Computed values

r2SCAN ΔSCF on r2SCAN+rVV10 geometries gives a surface Ga atom (bonded to 3 N, and to N of the adsorbate; level with the adsorbate-free surface's top heavy atom; one of 2 alike) beside the adsorbed product of the step N2H4 → NHNH2* + H* (N2H4 dissociates at a bond to H) on clean (10-10)-oriented GaN surface (surface coverage 1.01 nm⁻²) (remark: its lab check passed, but had no case like this; the product may have lower forms) a XPS chemical shift of Ga 2p3/2 from the substrate component of 0.23 eV, a Ga 2p3/2 CLS in the initial-state approximation, relative to the substrate peak of 0.06 eV and a final-state component of the Ga 2p3/2 CLS (referenced to the substrate line) of 0.17 eV.